compound  space group  system  theory  result
AuPbAsO₄  P1̄, no. 2  -  hybrid DFT (HSE06)  theoretical band gap 3.2 eV
rock salt SnTe  -  -1.5% uniaxial strain along [001]  PET-MAD-S 1.6 (machine-learned potential)  lowest optical phonon at the zone centre (negative if imaginary) 12.22 cm⁻¹